Simulation summary

When the surface reaction CH3CH2OH(ads) → CH3CHOH(ads) + H(ads) on Cp-covered Mo(110) (2.3 Cp nm⁻²) (1.75 nm² cell) is calculated with rev-vdW-DF2 (remark: this method missed its lab check on clean surfaces' barriers; the clean surface's cell may differ in width), the energy of the transition state less that on the clean surface, both relative to the gas is 0.28 eV.

We ran optB88-vdW//rev-vdW-DF2 on the elementary step Si3H8* → SiH3SiH2* + SiH3* on CoSi(100) (Co/Si termination) precovered with 2.6 acetylacetonate per nm² (1.56 nm² cell, acac: acetylacetonate) (remark: the same calculation in rev-vdW-DF2 missed its lab check on clean surfaces' barriers; the clean surface's cell may differ in width) and found that its energy of the transition state less that on the clean surface, both relative to the gas is 2.40 eV.

We ran RPBE//rev-vdW-DF2 on the reaction Ru(Me-amd)2(CO)2* → Ru(Me-amd)2(CO)* + CO* on Ru(0001) precovered with 4.4 C2H5 per nm² (1.59 nm² cell, Me-amd: N,N'-dimethylacetamidinate) (remark: the barrier may be too high, as the path starts above the reactants' lowest state; the layer rearranges into a higher form than its reference, and a lower one may exist; the search may have missed a lower arrangement of the layer; the clean surface was searched harder than the layer; it binds differently on the clean surface) and found that its energy of the transition state less that on the clean surface, both relative to the gas is 3.59 eV.

When fluorine-assisted abstraction CH3CH2OH* + F* → CH3CH2O* + HF* on Rh(111) precovered with 9.9 F per nm² (1.01 nm² cell) is calculated with RPBE//rev-vdW-DF2 (remark: it binds differently on the clean surface), the energy of the transition state less that on the clean surface, both relative to the gas is 0.74 eV.

We ran optB88-vdW//rev-vdW-DF2 on the elementary step Ir(CH2CHCH2)(CO)3* → Ir(CO)3* + CH2CHCH2* on Ir(111) in the presence of 3.1 preadsorbed CH2CHCH2 per nm² (1.61 nm² cell) (remark: the same calculation in rev-vdW-DF2 missed its lab check on clean surfaces' barriers; the barrier may be far too high, as the path may not begin at the reactant's lowest pose; the clean surface was searched harder than the layer) and found that its energy of the transition state less that on the clean surface, both relative to the gas is 0.93 eV.

We ran optB88-vdW//rev-vdW-DF2 on AlCl3* dissociating into AlCl2* and Cl* on Al/Ni-terminated NiAl (110) precovered with 2.4 1-dimethylamino-2-propoxide per square nanometre (1.64 nm² cell, dmap: 1-dimethylamino-2-propoxide) (remark: the same calculation in rev-vdW-DF2 missed its lab check on clean surfaces' barriers; the layer has a lower arrangement that the search missed; the saddle has no imaginary mode on a rigid slab; the layer rearranges into a higher form than its reference, and a lower one may exist; the clean surface's cell may differ in width) and found that its energy of the transition state less that on the clean surface, both relative to the gas is -0.80 eV.

When the transfer of one chlorine atom from SiHCl3* to the surface, leaving SiHCl2*, on NiSi(111) (Ni/Si-terminated, 2.6 preadsorbed PF3/nm²) (1.16 nm² cell) is calculated with optB88-vdW//rev-vdW-DF2 (remark: the same calculation in rev-vdW-DF2 missed its lab check on clean surfaces' barriers; the layer rearranges into a higher form than its reference, and a lower one may exist; the saddle is mainly another motion than the bond's breaking; it binds differently on the clean surface), the energy of the transition state less that on the clean surface, both relative to the gas is -0.02 eV.

We ran rev-vdW-DF2 on the reaction HBr* → Br* + H* on Al-terminated Al3Ta(110) precovered with 7.2 Br per nm² (1.4 nm² cell) (remark: this method missed its lab check on clean surfaces' barriers; the layer has a lower arrangement that the search missed; the surface itself rearranges; may include a further rebuilding of the surface; the saddle is mainly another motion than the bond's breaking) and found that its energy of the transition state less that on the clean surface, both relative to the gas is 0.31 eV.